Crystal & Symmetry & Case & Method & Remark & Result \\
\hline
HfO2 & Pca21 & Mo on Hf's site & r2SCAN with HSE06 band edges & less sure for a partly filled d or f shell; a charge may not be stable; the host's gap may be too narrow & (−1/−2) CTL above the VBM 5.17 eV; (−1/−2) CTL below the CBM 0.91 eV; (−2/−3) CTL above the VBM 5.27 eV; (−2/−3) CTL below the CBM 0.81 eV; (−3/−4) CTL above the VBM 5.43 eV; (−3/−4) CTL below the CBM 0.66 eV \\
N_O in amorphous In-Zn oxide (In:Zn = 1:3) & - & O site with bond lengths of 1.92, 2.15 Å (O–Zn) and 2.17, 2.43 Å (O–In) before defect formation, ε$_{F}$ at the CBM, μ = ½E(N$_{2}$) and ½E(O$_{2}$) & HISS & a learned potential made the glass; not checked against measurements, and a related check on crystals missed; one site in one model & E$_{form}$, charge state +1 6.04 eV \\
a-In-Zn-O (cation ratio In:Zn = 5:1) & - & H atom (neighbours Zn at 1.85 Å (which has 3 O), In at 1.87 Å (5 O); nearest O at 2.60 and 2.68 Å; H at 2.28 Å) at an O vacancy holding two H (charge 0; as two H on metals; the missing O was bonded to 4 In and 1 Zn; nearest metals Zn at 1.7 Å, In at 2.4 Å, In at 2.6 Å, In at 2.7 Å and In at 2.7 Å) & LAK on r2SCAN geometries & such values missed their lab check, which had only other elements; a learned potential made the glass & C_Q (e²qQ/h) of ²H 0.039 MHz; EFG asymmetry parameter η 0.60 \\
gas-phase dissociation AlCl3(AsH3)⁺ (in loosely held pieces) → AlCl3 + AsH3⁺ & - & - & ωB97M-V//ωB97X-D3(BJ) & not checked against measurements; DFT may falsely share the charge between the ion's pieces & dissociation energy at 0 K 0.59 eV \\
the reaction H2* → 2 H* on Mo(321) precovered with 16.2 Si per nm² & - & 1.11 nm² cell & r2SCAN+rVV10//rev-vdW-DF2 & not checked against measurements & ΔE$_{r}$ (each adsorbed species calculated separately) -0.53 eV \\
amorphous InGaZnO4 of low density (4.75 g/cm³) & - & O atom (bonded to 2 Ga and 1 Zn; 2.73 Å from the defect) at an O vacancy holding one H (charge -1; as H on metal; the missing O was bonded to 1 In, 2 Ga and 1 Zn; nearest metals Ga at 1.9 Å, Ga at 2.2 Å, In at 2.3 Å, Ga at 2.9 Å and Zn at 3.0 Å) & LAK on r2SCAN geometries & such values missed their lab check; a learned potential made the glass; metals trap two of the electrons, and in HSE06 such forms are almost never as stable as charge +1 & C_Q (e²qQ/h) of ¹⁷O 5.06 MHz \\
clean Si(001)-2×1 & - & band of the scissor of SiH2 bonded to Si (mixed with the scissor of SiH2 bonded to Ge and Si; one mode per cell) at the reacting site after the step Si2H6(g) → Si2H5* + H* (at the two atoms of one dimer (bare Si and bare Ge)), 2.4 nm² cell & DFT (PBEsol) & the product may have lower forms & harmonic vibrational wavenumber ν̃ 842 cm⁻¹ \\
α-Al$_{2}$O$_{3}$ & No. 167 & lanthanum at the aluminum position, charge +1, spin 1/2, about C1 symmetry, nucleus: O with 3 Al at 1.86 to 1.95 Å, 1 O at 2.08 Å and 1 La at 2.22 Å, 2.08 Å from the atom with the most spin & hybrid DFT (HSE06) & - & isotropic hyperfine interaction with the oxygen-17 nucleus -75.7 MHz; oxygen-17 anisotropic hyperfine constant b, defined by A∥ = a + 2b -65.3 MHz; eQV_zz/h at the ¹⁷O nucleus -5.72 MHz; EFG asymmetry parameter η 0.31; atomic spin population (Voronoi partitioning) 0.379 electrons; spin-up minus spin-down s occupation in the atom's PAW sphere 0.012 electrons \\
aqueous half-reaction [MoO2F2(OH)(H2O)]⁻ + e⁻ ⇌ [MoOF2(OH)3]²⁻ & - & - & r2SCAN-D4/SMD//B3LYP-D4 with 12 explicit outer waters & the method's mean absolute error on like measurements is 0.30 V & standard reduction potential E° versus the standard hydrogen electrode -0.35 V \\
short-circuited TiN(111)/wz-AlN(0001)/TiN(111) heterostructure with each electrode terminated by its Ti plane & - & monodomain ferroelectric 10 cation layers thick, rocksalt-structured TiN strained to be commensurate with it, sharp interfaces & PBEsol on r2SCAN+rVV10 geometries & the same calculation in HSE06 missed its lab check; sensitive to spin & electron Schottky barrier height with polarization pointing away from the interface 1.81 eV; φ$_{Bn}$ at the interface where P points from the film into the electrode 2.12 eV; hole barrier Φ$_{h}$ at the interface with negative bound polarization charge 2.42 eV; p-type SBH (polarization into the interface) 2.11 eV \\
wurtzite AlN & P63mc & Hf on Al's site next to a vacancy of Al, in its lowest form at each charge & DD-r2SCAN & not checked against measurements & relaxation volume in charge state -2 with the Fermi level at the valence band maximum 10.2 Å^3; relaxation volume (charge state -2, electron reservoir at the CBM) -3.8 Å^3; biaxial strain coefficient of the formation energy ((001) plane, tensile strain positive) in charge state -2, Fermi energy at the valence-band maximum -668 meV/%; dE_f/dε for uniaxial stress ∥ [100] (ε > 0 in tension, q = -2, E$_{F}$ = E$_{VBM}$, min. over orientations) -259 meV/%; max ∂E$_{form}$/∂ε for [100] uniaxial stress, tension positive, maximum taken over orientations, charge state q = -2, ε$_{F}$ = VBM -227 meV/% \\
amorphous SiO2 with 4.1 OH per nm² & - & reaction O-H* + Ru(tmm)(CO)3 → O-Ru(CO)3(tmm·H)* (Ru(tmm)(CO)3 = tricarbonyl(trimethylenemethane)ruthenium) at a full inhibitor layer of CF3COOH (bound by CF3COOH + OH* → C2O2F3* + H2O; 3.4 per nm²), 1.45 nm² cell & r2SCAN+rVV10 & not checked against measurements; a higher saddle may lie on the way; from a constrained structure, not a true saddle; one patch of a glass that a learned potential made; the slab has a lower form & TS energy relative to separated reactants 1.21 eV; ΔE‡ (from the adsorbed state) 1.85 eV; shift of the transition-state energy by the inhibitor, inhibited less uninhibited surface, each at its best site 1.04 eV \\
amorphous MoO$_{3}$ with 4.1 × 10¹⁴ OH/cm² (model of Mo native oxide) & - & reaction OH* + BuSH → SBu* + H2O (BuSH = butanethiol), 10 Pa gas pressure, 1.46 nm² cell & transition-state theory on r2SCAN+rVV10 & this method missed its lab check on sticking probabilities; one patch of a glass that a learned potential made; with estimated vibrations & log10(A / s⁻¹) for the reaction from the adsorbed state at 250 °C 12.4; log10 of the rate constant from the adsorbed state in s⁻¹ at 250 °C 3.4 \\
reaction VCl$_{3}$(NCO)(g) + e⁻ → VCl$_{3}$(g) + NCO⁻(g) & - & - & r2SCAN-D4//ωB97X-D3(BJ) & not checked against measurements & thermochemical threshold E$_{th}$(0 K) 0.19 eV \\
RuAl(110) + 12.0 Br/nm² (adsorbed on the bare surface) & - & 1.00 nm² surface cell & r2SCAN+rVV10 & a rebuilt layer, which a real surface needn't reach; r2SCAN+rVV10's magnetism here may be an artefact & initial-state mean Bader charge of the surface aluminum atoms that go on to bond 1 added Br 1.72 e; mean net atomic charge (Bader) after modification, surface Al with 1 added Br neighbours 2.09 e; average backbond length to Ru before the modification for surface Al bound to 1 of the added Br (intact backbonds only) 2.574 Å; post-modification average Al–Ru back-bond distance (unbroken bonds) at surface Al sites with 1 added Br 2.575 Å \\
gas-phase silylation reaction MoO$_{2}$Br$_{2}$ + SiHCl$_{3}$ → MoO$_{2}$(SiCl$_{3}$)Br + HBr & - & - & ωB97X-D3(BJ) & - & S(TS) − S(separated reactants) at 298 K and 1 bar on the singlet spin surface -155.5 J/(mol K); zero-point vibrational energy contribution to the enthalpy of activation from separated reactants along the singlet path -8.0 kJ/mol \\